Simulation summary

At the r2SCAN+rVV10 level, methanethiol adsorbed on bare (0001) face of ruthenium (supercell area of 1.01 nm²) shows a change in the cell's dipole moment on adsorption (positive if its positive end points outward) of 0.58 e Å, a change in work function on adsorption of -1.05 eV, a zero-point correction to the adsorption energy of 0.05 eV and a harmonic entropy of adsorption (250 °C, 1 bar) of -171 J/(mol K).

At the DFT (LDA) level, polar orthorhombic (Pca21) ZrO2 with Al on 18.8% of the cation sites and compensating vacancies on 4.69% of the O sites (stress-free, one quasi-random Zr26Al6O61 cell) (remark: not checked against measurements; the polar phase is strongly distorted) shows a mean optical permittivity of 5.09.

At the RPBE//rev-vdW-DF2 level, cyclo[CH2CH2CH2CHCH2CH2CHCH] adsorbed on Cu(111) (remark: the same calculation in rev-vdW-DF2 missed its lab check) shows a formation energy (against CH4(g) and H2(g)) of 10.07 eV.

According to r2SCAN-D4//PBE0-D3(BJ), the gas-phase reaction AlF → Al + F (remark: not checked against measurements) has a bond dissociation enthalpy at 298 K of 662.4 kJ/mol.

According to ωB97M-V//ωB97X-D3(BJ), the gas-phase ion-pair formation e⁻ + CrBr4 → CrBr3⁺ + Br⁻ + e⁻ (remark: not checked against measurements; the double hybrid and the other functionals disagree; a ground state's spin is unsure; spin-contaminated) has a thermochemical threshold energy at 0 K of 8.39 eV.

According to r2SCAN on r2SCAN+rVV10 geometries, a surface Al atom (bonded to 5 O; 0.4 Å below the surface's top heavy atom; one of 10 alike) of pristine (1-102) facet of α-phase Al2O3 has a Bader charge of Al (ground state) of 2.49 e and a Bader charge of Al (with the core hole, counting its charge) of 2.90 e.

According to HSE06//r2SCAN+rVV10, α-cristobalite SiO2(101) with 4.9 F per nm² (1.63 nm² cell) has a highest occupied level of the slab's upper half (relative to vacuum) of -10.31 eV and a lowest unoccupied level of the slab's upper half (relative to vacuum) of -2.06 eV.

According to HSE06-D3(BJ)//r2SCAN+rVV10, the reaction Y* + ZrCl4(g) → [1 Zr in Y's place, with 1 Cl adsorbed]* + YCl3(g) at a top Y atom (originally bonded to 5 O) on bare bixbyite Y2O3(111) (1.94 nm² cell) (remark: not checked against measurements) has a reaction energy of the conversion of -2.02 eV.

According to PBE0-D3(BJ)//ωB97X-D3(BJ), gaseous Ru(NMe2)3 (name: tris(dimethylamido)ruthenium) (remark: not checked against measurements) has a vertical ionization energy of 6.83 eV, an adiabatic ionization energy of 6.33 eV, a vertical electron affinity of 0.39 eV, an adiabatic electron affinity of 0.54 eV and an anion vertical detachment energy of 0.49 eV.

At the transition-state theory on HSE06-D3(BJ)//r2SCAN+rVV10 level, the reaction N-H* + MoCp2H2 → N-MoH(C5H5)2* + H2 (MoCp2H2 = bis(cyclopentadienyl)dihydridomolybdenum) on AlN(0001), with NH2 on three in four of the top Al atoms and NH3 on the rest (1.00 nm² cell, gas at 10 Pa) (remark: r2SCAN+rVV10 missed its lab check on sticking probabilities; a higher saddle may lie on the way; an upper limit; the polar slab has an unscreened field; with estimated vibrations) shows a log10 of the rate constant of the reaction from the adsorbed state in s⁻¹ (250 °C) of -23.6.

At the RPBE//r2SCAN+rVV10 level, the reaction MoCp2H2 → MoH(C5H5)2* + H* (MoCp2H2 = bis(cyclopentadienyl)dihydridomolybdenum) on bare TiSi2(001) in the C54 phase (supercell area of 1.57 nm²) (remark: not checked against measurements; a structure isn't fully relaxed; the slab has a lower form) shows a reaction energy (from the separated reactants to the adsorbed products) of -0.47 eV.

According to PBE0-D3(BJ)/SMD//B3LYP-D4 with no outer waters and a literature proton hydration energy, the aqueous half-reaction [CuF3(H2O)]⁻ + e⁻ ⇌ [CuF3]²⁻ + H2O (remark: the same calculation in ωB97M-V/SMD missed its lab check; the method's mean absolute error on like measurements is 0.38 V) has a standard reduction potential vs SHE of -0.64 V.

At the DFT-r2SCAN level, Cu replacing Ba (Cu_Ba) in tetragonal BaTiO3 (remark: the perfect host is probably unstable at 0 K; the spin is unsure) shows a unpaired electrons (charge +1) of 0.0, a unpaired electrons (charge 0) of 1, a unpaired electrons (charge -1) of 0.0 and a local moment on the Cu atom (charge 0, in its PAW sphere) of 0.59 μB.

According to RPBE ΔSCF on r2SCAN+rVV10 geometries, a surface Si atom (bonded to H, 3 Co and 3 Si; level with the adsorbate-free surface's top heavy atom) beside reacted SiHMe3 (split into C3H9Si (on Co) and H (on Co and Si)) on clean Si-Co-Si trilayer-terminated CoSi2(111) (surface concentration Γ = 0.91 nm⁻²) (remark: its lab check passed, but had no case like this; other products may be lower) has a core-level Si 2p3/2 binding energy (from the Fermi level, calibrated to one measured line) of 99.17 eV and a core-level Si 2p3/2 binding-energy shift (relative to the substrate's own line) of -0.33 eV.

According to r2SCAN molecular dynamics, the Hf primary knock-on atom (PKA) in hafnium oxide HfO2 (monoclinic baddeleyite structure, axes a < b < c, β = 99°, bonded to 7 O, 192-atom cell at 0 K, kicked about 3° off [100], 33° from pointing at a bonded neighbour, on a line that passes 1.1 Å from the O atom 1.7 Å ahead, one trajectory after a recoil of 14.3 eV) (remark: may be off, as a trajectory didn't conserve energy well) has a time of the highest potential energy of 95.8 fs, a distance of the struck atom from its site (at the highest potential energy) of 1.87 Å, a closest Hf-Hf approach in the cell of 2.76 Å, a closest Hf-O approach in the cell of 1.74 Å and a closest O-O approach in the cell of 2.11 Å.

According to RPBE//rev-vdW-DF2, the reaction 1/2 [RhCl3]2(g) + 3 SiH3Cl(g) → RhSi(s) + 2 SiHCl3(g) + 7/2 H2(g) (remark: this method missed its lab check, putting depositions too far uphill) has an electronic reaction energy of -5.42 eV, a reaction free energy with each gas at 1 bar (200 °C) of -6.28 eV, a reaction free energy with each gas at 1 bar (300 °C) of -6.44 eV and a reaction free energy with each gas at 1 bar (400 °C) of -6.60 eV.

At the scalar-relativistic MP2 level, a neutral Kr atom interacting with a neutral Os atom in vacuum (lowest state found, impact parameter b = 0, vs. Ecm) (remark: not checked against measurements) shows a distance of closest approach (at 300 eV) of 0.938 Å, a distance of closest approach (at 1000 eV) of 0.692 Å and a distance of closest approach (at 3000 eV) of 0.510 Å.

According to optB88-vdW//rev-vdW-DF2, the reaction AlH2(iPr-amd)* → AlH2* + iPr-amd* on Al-terminated θ-CuAl2(001) (iPr-amd: N,N'-diisopropylacetamidinate) (remark: this method puts whole depositions too far uphill) has a reaction energy (each species adsorbed separately) of 0.06 eV.

According to DFT-r2SCAN, the (1 1 0) facet of cubic indium antimonide InSb [F-43m, cubic] (slab thickness 18.5 Å, 1×1 surface unit cell, geometry optimized, interplanar distance at the cut 2.32 Å, mixed In/Sb termination on both faces) (remark: may be a surface state) has a depth of the highest filled level below the vacuum level of 4.73 eV.

At the DD-PBE0 level, amorphous indium gallium zinc oxide (In:Ga:Zn = 3:1:1 in atomic ratio) with interstitial hydrogen (Fermi level at the conduction band edge, relative to ½H2) (remark: a learned potential made the glass; not checked against measurements) shows a standard deviation over samples of the formation energy at the most stable site (charge +1) of 0.13 eV and a standard deviation over samples of the formation energy at the most stable site (charge -1, counting only the hydride at -1) of 0.14 eV.

According to rev-vdW-DF2 + harmonic transition-state theory, outward diffusion of O at the Si-terminated tetragonal MoSi2(112) surface (1.2 O atoms/nm², from its most stable site 2.15 to 4.3 Å deep to that up to 2.15 Å deep) (remark: not checked against measurements) has a log10 of the rate constant in s⁻¹ (200 °C) of 10.3, a log10 of the rate constant in s⁻¹ (300 °C) of 10.8 and a log10 of the rate constant in s⁻¹ (400 °C) of 11.2.

According to PBE0-D3(BJ), the gas-phase reaction WO2Cl2 + H2 → WO2HCl + HCl (remark: not checked against measurements) has an activation enthalpy at 298 K (one step, from separated reactants) of 135.6 kJ/mol and an activation entropy at 298 K and 1 bar (one step, from separated reactants) of -112 J/(mol K).

At the HSE06 on r2SCAN geometries level, an O atom (bonded to 1 Ga and 2 Zn at 1.89 to 2.02 Å) in non-crystalline In–Ga–Zn oxide with [In]:[Ga]:[Zn] = 2:1:3 (defect-free, melt-quenched sample 1) (remark: such values missed their lab check; a learned potential made the glass; the sign means little, as η is near 1) shows a quadrupole coupling C_Q of ¹⁷O of -2.04 MHz.

According to ωB97M-V//r2SCAN+rVV10, the reaction [CH3O3S]* + Ru(EtCp)2 → EtCp* + [CH3O3S]Ru(EtCp) (Ru(EtCp)2 = bis(ethylcyclopentadienyl)ruthenium) at a full inhibitor layer of methanesulfonic acid (bound by MeSO3H + NH2* → CH3SO3* + NH3; 3.4 per nm²), less one molecule per cell, on non-crystalline Si3N4 with 4.3 surface NH2 and 4.3 surface NH per square nanometer (supercell area of 1.16 nm²) (remark: not checked against measurements; from a constrained structure, not a true saddle; its edge-sharing tetrahedra may be unusually reactive; one patch of a glass that a learned potential made; the slab has a lower form) has a transition-state energy (relative to the separated reactants) of 4.48 eV and an activation barrier (from the adsorbed state) of 5.51 eV.